{"compound": "NaLi5MnCl8", "space_group": "Immm", "method": "DFT (PBE)", "bulk modulus [GPa]": 26}
{"compound": "(11-20)-oriented CuPt-ordered In0.5Ga0.5Sb surface", "system": "t_film = 6.7 Å", "method": "DFT (PBEsol)", "mean nearest-neighbour distance [Å]": 2.696, "z_max − z_min of the slab's atomic positions [Å]": 5.178, "separation of the closest pair of atoms [Å]": 2.637}
{"compound": "ordered RuGa0.5Al0.5", "space_group": "P4/mmm", "system": "neutral ruthenium vacancy, 32-atom simulation cell, with respect to the elemental phases", "method": "PET-OMAD-S (machine-learned potential)", "E_form [eV]": 0.83}
{"compound": "(111)-oriented bcc In surface", "system": "t_film = 4.3 Å", "method": "DFT (PBEsol)", "surface energy [J/m^2]": 0.57, "expt.": "In (I4/mmm): mean surface energy = 0.63 J/m² (generally measured just below the melting point)"}